Simulation summary

| compound | space group | method | remark | highest phonon wavenumber at q = 0 (without LO–TO splitting) [cm-1] |
|---|---|---|---|---|
| TlBiS2 | R-3m | DFT-r2SCAN | without LO-TO splitting | 244 |